first TS of Si-O cleavage (SiO2 cluster model Si(OSiH3)2Cl-OSiH3, etching species F⁻, aqueous), 3 further explicit waters, etchant at 1 mol/L, associative path; at this point: Si-F forms / B3LYP-D4/C-PCM / silicon–oxygen separation along the bond to the leaving group 1.617 Å / imaginary-mode frequency ν_i (magnitude) 109 cm⁻¹ / forming Si–F bond distance 2.388 Å / angle between the forming bond and the leaving-group bond 79 °
gaseous AlH3(py), py: pyridine / PBE0-D3(BJ) / electric dipole moment 7.24 D / HOMO level -7.08 eV / calculated E_LUMO − E_HOMO 4.93 eV / ZPVE 292.8 kJ mol⁻¹ / entropy at 298 K and standard pressure 364 J/(mol K) / calculated harmonic wavenumber of the strongest IR absorption band 760 cm⁻¹
amorphous Ga-Zn-O with Ga:Zn = 1:2, Zn atom (neighbours O at 1.89, 1.96 and 2.03 Å; nearest metal Zn at 2.86 Å; 1.92 Å from the defect) at an O vacancy (charge +1; the missing O was bonded to 1 Ga and 3 Zn; nearest metals Zn at 1.6 Å, Zn at 1.9 Å, Zn at 2.2 Å, Ga at 3.2 Å and Zn at 3.2 Å) / r2SCAN (remark: not checked against measurements; a learned potential made the glass; the isotropic part lacks core polarization; this form is never the stable one in HSE06) / Fermi contact term a_iso for ⁶⁷Zn 149 MHz / smallest-magnitude ⁶⁷Zn A-tensor principal component 139 MHz / principal ⁶⁷Zn hyperfine coupling constant of intermediate magnitude 144 MHz / largest-magnitude ⁶⁷Zn A-tensor principal component 165 MHz
Sr3Ti2O7 in the Ruddlesden-Popper structure with 1 substitutional Ca on the Sr sublattice per 2-formula-unit cell, P1, fully optimized at zero pressure / DD-PBE0 on r²SCAN+rVV10 geometries (remark: not checked against measurements) / calculated band gap E_g 3.65 eV
the aqueous cleavage of the Ga-N bond of [Ga(OH)3-NH2]⁻ (a cluster model of GaN in an alkali) by HF, 3 further explicit waters, etchant at 1 mol/L, a path on which the metal first binds the new group / LC-ωPBE-D3(BJ)/SMD//B3LYP-D4 (remark: this method missed its lab check; the metal has fewer neighbors than in many solids, so may react far more easily than its film; the metal may hold too few waters; ωB97M-V's barriers on metals are below measured ones) / maximum Gibbs energy rise from the reactants or any minimum to a later transition state at 25 °C 18.3 kJ mol⁻¹ / log10(k_Eyring/s⁻¹) per bond at 25 °C with 1 mol/L etchant 9.6
amorphous In-Ga-Zn oxide (In:Ga:Zn = 2:3:1), Ga atom (neighbours O at 1.87, 1.90, 1.93 and 1.97 Å; H at 1.69 Å; nearest metal Ga at 2.91 Å; 1.69 Å from the defect) at an O vacancy holding one H (charge +1; as H on metal; the missing O was bonded to 1 In and 2 Ga; nearest metals Ga at 2.0 Å, In at 2.0 Å, Ga at 2.4 Å, Ga at 3.5 Å and Zn at 3.5 Å) / r2SCAN (remark: not checked against measurements; a learned potential made the glass; without the cell's charged background, about 0.2 eV higher per unit of positive charge; with the core hole its sign may differ) / ΔE_B(Ga 1s, initial state) with respect to the pristine-film Ga average -0.07 eV / initial-state ΔBE(Ga 1s) vs. the same atom without the defect 0.41 eV
the gas-phase insertion GeCl4 + SiCl2 → GeCl3SiCl3 / r²SCAN-D4//ωB97X-D3(BJ) / ΔH_rxn at 298 K -201.0 kJ mol⁻¹
otherwise H-passivated 4H-SiC(11-20), reaction C2H4(g) → C2H4* (addition to dangling bonds; one C atom bonds to each site) at two top atoms that surface each other across a trough (bare Si and bare C), 1.07 nm² supercell / r²SCAN+rVV10 (remark: not checked against measurements) / reaction energy ΔE, separated reactants → product -3.69 eV
NbReSi (P-62m), r2SCAN structure / r²SCAN with spin–orbit coupling + Boltzmann transport with a constant mean free path (remark: not checked against measurements) / orbital MR (B ⊥ I, Bλ = 100 T nm, three-axis average) 1.8 % / orbital MR (B ⊥ I, Bλ = 1000 T nm, three-axis average) 50 % / orbital LMR at B × MFP = 100 T nm (mean of three axes) 0.85 % / orbital LMR at B × MFP = 1000 T nm (mean of three axes) 19 %
a stack of α-In2Se3-type Ga2Se3 (fourfold side down), α-In2Se3-type Ga2Se3 (fourfold side down) and α-In2Se3-type Ga2Se3 (fourfold side up) (bottom to top) in AbBcA BcCaB CbAaC stacking, sites lettered from the bottom, anions in capitals / optB86b-vdW (remark: not checked against measurements; rough, as the gap is nearly or fully closed) / vacuum-aligned VBM (upper-side vacuum) -4.949 eV / conduction-band minimum (CBM) measured from the upper-surface vacuum level -4.890 eV
the aqueous cleavage of the Ge-Ge bond of GeH3-GeH3 (a cluster model of germanium) by HF, 3 further explicit waters, etchant at 1 mol/L, direct path with no adduct / ωB97M-V/SMD//B3LYP-D4 (remark: this method missed its lab check; ωB97M-V's barriers for Ge and SiGe are far above those from measured etch rates) / gas-phase electronic energy component of the Gibbs free energy of activation at 25 °C 159.8 kJ mol⁻¹ / solvation part of ΔG_act (continuum model, T = 25 °C) -36.0 kJ mol⁻¹ / ZPE part of the Gibbs barrier (25 °C) -8.8 kJ mol⁻¹ / thermal enthalpy correction to ΔG‡ (excluding ZPE) at 25 °C 3.5 kJ mol⁻¹ / −TΔS‡ at 25 °C 37.7 kJ mol⁻¹
XeF2 on a clean silicon (100) surface, p(2×2) reconstruction with asymmetric (buckled) dimers, coverage 0.85 per nm², reacted: split into Xe (unbound) and 2 × F (on Si), 2 Xe-F bonds opened / r²SCAN+rVV10 / E_ads,nl (nonlocal dispersion part of the adsorption energy) -0.16 eV